First-principles data

## Mn substituting for Sc at the Σ5 (210)[001] symmetric tilt grain boundary in L12 Al3Sc, 0.89 solute atoms per nm²
LDA results
magnetic moment at the Mn solute site: 2.58 Bohr magnetons

## amorphous 2:2:1 indium-gallium-zinc oxide, O atom (bonded to 3 In at 2.08 to 2.13 Å), melt-quench model no. 1, without defects
r2SCAN results
remark: such values missed their lab check; a learned potential made the glass
¹⁷O quadrupole coupling constant (C_Q): 5.21 MHz
η$_Q$: 0.34

## β-silicon nitride (space group P6$_3$/m), Ge-for-N substitution, charge +2, spin 1/2, on the N site with 3 Si at a mean 1.73 Å, about C1 symmetry, nucleus: Ge with 1 N at 2.07 Å and 3 Si at 2.23 to 2.35 Å, part of the defect and with the most spin
DD-PBE0 on HSE06 geometries results
remark: this charge is never the stable one
⁷³Ge NQCC (eQV_zz/h): 169 MHz
spin density integrated over the atom's Voronoi cell: 0.333 electrons

## fluorosilicate glass (SiOF) with 7 atomic percent fluorine (model composition Si$_{36}$F$_8$O$_{68}$), one HCl molecule
r2SCAN+rVV10 results
remark: not checked against measurements; the glass is a bond-switching model
incorporation energy at the lowest-energy site (relative to the isolated gas species, negative if bound, median of 5 supercells): -0.42 eV
incorporation energy with zero-point correction at the most stable site (from the free gas, negative if exothermic, median over 5 cells): -0.39 eV

## ScAuAl (space group P$\bar{6}$2c), crystal structure from r2SCAN
r2SCAN with spin–orbit coupling + Boltzmann transport with a constant mean free path results
remark: the same calculation in r2SCAN missed its lab check; so anisotropic that a polycrystal's value can lie far from the mean
ordinary R$_H$ (B ∥ a, B → 0, 295 K): 2.20 ×10⁻¹⁰ m³/C
R$_H$ (ordinary, B → 0, B ∥ c, T = 295 K, negative if electron-like): 32.8 ×10⁻¹⁰ m³/C
ordinary R$_H$ at 295 K (low-field limit, directional average, negative if electron-like): 12.4 ×10⁻¹⁰ m³/C

## a-InGaZnO$_4$ with interstitial O, at a site where it rests at charge 0 as a peroxide ion, with O bonded to Ga at 1.99 Å, Zn at 2.06 Å, In at 2.30 Å, and O bonded to Zn at 1.99 Å, Zn at 2.20 Å
r2SCAN results
remark: a learned potential made the glass; not checked against measurements, and a related check on crystals missed; a single hole may be bound too weakly; one site in one model; the holes would rather be in the valence band
transition level ε(0/−1) measured down from the CBM: 1.35 eV
transition level ε(0/−1) measured from the VBM: -0.09 eV

## Σ3 (111)[1$\bar{1}$0] symmetric tilt CSL boundary in CsCl-type IrAl with Ir substituted by P, most energetically favourable site, 1 impurity atom per 0.62 nm²
r2SCAN results
shortest P–Ir interatomic distance involving the solute: 2.25 Å
shortest P–Al interatomic distance involving the solute: 2.66 Å
Bader charge of the phosphorus solute: -1.04 e
volume of the Voronoi polyhedron around the P solute: 15.6 Å3

## aqueous cleavage of the Si-O bond of Si(OSi(OH)3)2F-OSi(OH)3 (a cluster model of SiO2) by OH⁻, microsolvated by 3 extra waters, 1 mol/L etchant, associative route
ωB97M-V/SMD//B3LYP-D4 results
remark: this method missed its lab check
ΔG‡(25 °C, largest rise from reactants or any earlier minimum): 56.6 kJ mol⁻¹
common logarithm of the transition-state theory (TST) rate per bond per second in 1 molar etchant at 25 °C: 2.9